Simulation summary

MgZnO$_{2}$ in R3m, (10-10)-plane biaxial strain: +3.6% by MS-B86bl -> energy difference ΔE with respect to the unstrained lattice 18.40 meV per atom, avg. in-plane stress (+ = tension) 6.263 GPa
CrB in Cmcm, +2.4% shear strain between [100] and [010] by SevenNet-l3i5 (machine-learned potential) -> energy difference ΔE with respect to the unstrained lattice 2.209 meV per atom, shear stress 3.517 GPa